a Ga₂CaSiN₄(100) slab (No. 121) (4.9 Å film) was studied in hybrid DFT (HSE06), where its calculated minimum vertical band gap equals 1.202 eV.